Computed values

CdIr2Sn2 [P-3m1, No. 164], ε_biax = +1% in the (0001) plane by DFT-PBEsol → density of states within about 0.2 eV of the Fermi level 0.469 states/eV per atom, energy relative to the unstrained cell 2.177 meV/atom, mean in-plane stress, positive in tension 1.702 GPa
Ba2P [I41/amd, No. 141], same cell size and shape as Sr2P by DFT (LDA) → density of states within about 0.2 eV of the Fermi level 0.671 states/eV per atom
CaZnGa2Al [I-4m2] by hybrid DFT (HSE06) → density of states within about 0.2 eV of the Fermi level 0.174 states/eV per atom, shear modulus (Hill average) 52.38 GPa, Young's modulus (Hill average) 123.2 GPa, elastic constant C11 127.7 GPa, elastic constant C12 25.89 GPa, elastic constant C13 26.75 GPa
InGa2AsSb2 [P3m1, No. 156] by WC → density of states within about 0.2 eV of the Fermi level 0.084 states/eV per atom
CrB-type niobium monoboride [Cmcm, No. 63] by DFT-PBEsol → density of states within about 0.2 eV of the Fermi level 0.236 states/eV per atom, mean Fermi velocity 6.020 10⁵ m/s
AgInGa2 [Pmm2, No. 25] by v2-sregTM (remark: doubtful) → density of states within about 0.2 eV of the Fermi level 0.414 states/eV per atom, mean Fermi velocity 9.034 10⁵ m/s
LaInAlGe2 [P3m1, No. 156], same cell size and shape as SrInAlGe2 by hybrid DFT (HSE06) → density of states within about 0.2 eV of the Fermi level 0.412 states/eV per atom
Cr2Ta2C3 [C2/m, No. 12], ε_biax = +3% in the (010) plane, all other strains zero by hybrid DFT (HSE06) → density of states within about 0.2 eV of the Fermi level 0.263 states/eV per atom, energy relative to the unstrained cell 38.11 meV/atom, mean in-plane stress, positive in tension 17.60 GPa
BaMgIn3 [I-4m2, No. 119], ε_biax = +1% in the (001) plane, all other strains zero by vdW-DF-C09 → density of states within about 0.2 eV of the Fermi level 0.333 states/eV per atom, energy relative to the unstrained cell 1.701 meV/atom, mean in-plane stress, positive in tension 0.843 GPa
PdMgSn [F-43m, No. 216] by MS-B86bl → density of states within about 0.2 eV of the Fermi level 0.425 states/eV per atom, mean Fermi velocity 10.02 10⁵ m/s
LaMoNAs [P4/nmm], on the lattice of LaRuNAs by r²SCAN+SOC → density of states within about 0.2 eV of the Fermi level 0.569 states/eV per atom
YZrGe [P4/nmm, No. 129] by DFT (r2SCAN) → density of states within about 0.2 eV of the Fermi level 0.702 states/eV per atom
RhIr2Al3 [P4/mmm], on the lattice of RhNi2Al3 by rSCAN → density of states within about 0.2 eV of the Fermi level 0.178 states/eV per atom
L12 zirconium trialuminide [Pm-3m, No. 221], at 3 GPa by DFT-PBEsol → density of states within about 0.2 eV of the Fermi level 0.449 states/eV per atom, mean Fermi velocity 7.228 10⁵ m/s
MnNi3Ga2 [P-3m1, No. 164], ε_biax = +1.5% in the (0001) plane by DFT-PBEsol → density of states within about 0.2 eV of the Fermi level 0.606 states/eV per atom, spin polarisation near the Fermi level -27.34 %, largest spin moment on one atom 3.325 μB, energy relative to the unstrained cell 6.072 meV/atom, mean in-plane stress, positive in tension 5.332 GPa
TiAu5 [P-62m, No. 189], same cell size and shape as ScAu5 by DFT (r2SCAN) (remark: doubtful: the average over energy may be far from the value at the Fermi level itself, and can even change the other way) → density of states within about 0.2 eV of the Fermi level 0.692 states/eV per atom